Computed values

At the r²SCAN+rVV10 level, orthorhombic Cl2IRbSn (Pnma, #62) shows a magnetic moment of 0.00 μ_B/atom.
At the DFT-PBE level, Rh3CdB (Pm-3m) shows a magnetic moment of 0.00 μ_B/atom.
At the DFT-r2SCAN level, tetragonal BaCu8P4 (barium copper phosphide) (I4/m, #87) shows a magnetic moment of 0.00 μ_B/atom.
According to HSEsol, Tl2PbCdTe4 (I-42m) has a magnetic moment of 0.00 μ_B/atom.
At the DFT-PBE level, tetragonal HfVGe (hafnium vanadium germanide) (I4/mmm, #139) shows a magnetic moment of 0.00 μ_B/atom.
At the r²SCAN+rVV10 level, tetragonal lithium magnesium nitride (P4_2/mmc, #131) shows a magnetic moment of 0.00 μ_B/atom.
At the DFT-r2SCAN level, UMn2Si2 (I4/mmm) shows a magnetic moment of 0.00 μ_B/atom.
According to DFT-r2SCAN, cubic La-Mg-Ag compound LaMg2Ag (Fm-3m, #225) has a magnetic moment of 0.00 μ_B/atom.
According to r²SCAN+rVV10, Li4VO2F3 (P63/mmc) has a magnetic moment of 0.00 μ_B/atom.
At the HSE06+D3 level, orthorhombic beryllium bromide (Pca2_1, #29) shows a magnetic moment of 0.00 μ_B/atom.
At the DFT-HSE06 level, AgNiF4 (P21/c) shows a magnetic moment of 0.00 μ_B/atom.
At the DFT-r2SCAN level, tetragonal Pm2Pd6B (promethium palladium boride) (P4/mmm, #123) (remark: 4f moments left out) shows a magnetic moment of 0.00 μ_B/atom.
At the DFT-r2SCAN level, RbSrRuO4 (P4/nmm) shows a magnetic moment of 0.00 μ_B/atom.
At the DFT-r2SCAN level, CGeTi2 MAX phase shows a magnetic moment of 0.00 μ_B/atom.
According to DFT-PBE, perovskite praseodymium cobaltite (Pnma, #62) (remark: 4f moments left out) has a magnetic moment of 0.00 μ_B/atom.
At the DFT-r2SCAN level, cubic CSbSc3 (Pm-3m, #221) shows a magnetic moment of 0.00 μ_B/atom.